Computed values

crystal & space group & system & theory & remark & result \\
\hline
reaction SiH3CH3* → CH3* + SiH3* on Ru/Si-terminated CsCl-type RuSi(110) precovered with 13.4 O per nm² & - & in-plane cell area 0.97 nm² & optB88-vdW//rev-vdW-DF2 & the same calculation in rev-vdW-DF2 missed its lab check on clean surfaces' barriers; the surface itself rearranges; the layer rearranges into a lower form than its reference; it may split as it lands; the layer has a lower arrangement that the search missed; counts from the reactant's rearranged layer; the top may be too high, as its layer is in a higher form than the reactant's; may include a further rebuilding of the surface & E$_{TS}$ − E$_{IS}$, with the adsorbed reactant as initial state 3.89 eV \\
amorphous phase of GeSe$_{2}$ & - & reaction Ge-Se + H2O → Ge-OH + H-Se of one molecule with one Ge-Se bond, average of 3 typical bonds & r2SCAN on r2SCAN+rVV10 geometries & the same calculation in r2SCAN+rVV10 missed its lab check on reaction energies; a learned potential made the glass & overall reaction energy from the free gas molecule and guest-free glass to the product (negative if downhill) 0.57 eV \\
theta-aluminium oxide & - & complex of nitrogen replacing oxygen and fluorine replacing oxygen, charge +1, spin 1/2, on the O site with 3 Al at a mean 1.83 Å and the O site with 3 Al at a mean 1.79 Å, about C1 symmetry, nucleus: O with 3 Al at 1.76 to 1.90 Å, 2.62 Å from the atom with the most spin & HSE06 & - & oxygen-17 hyperfine interaction tensor eigenvalue closest to zero -12.1 MHz; principal component of A(¹⁷O) with the second-largest magnitude -12.2 MHz; principal component of A(¹⁷O) with the largest absolute value -41.5 MHz; A$_{iso}$^core(¹⁷O) 7.75 MHz \\
bare Mo(110) surface & - & C atom (bonded to N and 3 C) of intact adsorbed tBuNH2, adsorption density 0.89 nm⁻² & r2SCAN ΔSCF on r2SCAN+rVV10 geometries & its lab check passed, but had no case like this & C 1s core-level binding energy (CLBE, Fermi-level reference, aligned to one measured peak) 286.69 eV \\
reaction Ir(C2H4)2(Cp)* → Ir(C2H4)(Cp)* + C2H4* on Ir(211) precovered with 4.4 CO per nm² & - & in-plane cell area 1.82 nm² & harmonic transition-state theory on RPBE//rev-vdW-DF2 & the barrier may be far too high, as the path may not begin at the reactant's lowest pose; any barrier to entering the layer is left out & log10 of the probability of reaction per impinging gas molecule at 300 °C, provided the layer does not block it -14.1 \\
SiIOC(CH$_{3}$)(CHC(CH$_{3}$)(O))(ads) → acac(ads) + SiI(ads) on CoSi$_{2}$(110) (Co/Si-terminated) & - & acac: acetylacetonate & harmonic transition-state theory on optB88-vdW//rev-vdW-DF2 & the same calculation in rev-vdW-DF2 missed its lab check on barriers; the saddle has no imaginary mode on a rigid slab; the surface itself rearranges; the barrier may be too low, as DFT didn't follow the whole path & log10(k$_{1}$/s⁻¹), forward step, T = 200 °C 9.2; log10(k$_{1}$/s⁻¹), forward step, T = 300 °C 9.8; log10(k$_{1}$/s⁻¹), forward step, T = 400 °C 10.2; common logarithm of the rate constant of the back reaction in s⁻¹ per site, at 300 °C and unit coverages 8.1 \\
the aqueous cleavage of the Si-N bond of Si(CH3)3-NHSiH3 (a cluster model of SiCN) by HF2⁻ with NH4⁺ & - & 3 further explicit waters, etchant at 1 mol/L, its parts already together, direct path with no adduct & ωB97M-V/SMD//B3LYP-D4 & this method missed its lab check & reactant complex (RC) electronic energy relative to infinitely separated reactants -37.3 kJ mol⁻¹; electronic energy of the transition state relative to the separated reactants (Si-F forms and Si-N breaks) 1.0 kJ/mol; electronic energy of the product complex relative to the isolated reactants -66.6 kJ mol⁻¹ \\
rutile GeO2 & P42/mnm & Ga on Ge's site next to Ga on Ge's site, charge 0, spin 1, about Cs symmetry & PBEsol on HSE06 geometries & not a gapped ground state in this method & total spin population on the Ga atoms -0.01 electrons; total spin population on the Ge atoms -0.05 electrons; total spin population on the O atoms 2.06 electrons \\